Simulation summary

According to DD-r2SCANH with spin-orbit coupling, SrHCl [P4/nmm] has a bandgap difference (lowest direct − fundamental, DD-r2SCANH) of 0.00 eV.
At the r2SCAN+rVV10 level, Rb2TeSe4 [C2/m] (gap: G0W0, wavelength: 589, thickness: 500) shows a computed Kane energy EP of the lowest direct interband transition of 0.46 eV.
According to DFT (PBE), RbPbBr3 (rubidium lead bromide) [Pnma] has a net magnetic moment μ of 0.00 Bohr magnetons per atom.
According to DFT (PBE), Y2ScAlO6 [P2_1/c] has a ρ of 5.01 g cm⁻³, a decomposition energy ΔEd (compound minus competing phases) of 44 meV atom⁻¹ and an energy of cohesion of 6.87 eV/atom.
At the HSE06 hybrid DFT level, RbBeF3 [P2_12_12_1] shows a computed smallest direct gap of 9.13 eV.
According to HSE06+D3, K2CuAuO2 [Imm2] has a heat of formation of -0.91 eV/atom.
According to HSE06 hybrid DFT, ICl3 (iodine trichloride) [P-1] has a computed VBM–CBM gap of 2.91 eV.
According to r2SCAN meta-GGA, SrTi2Bi2O [P4/mmm] has a heat of formation of -1.36 eV/atom.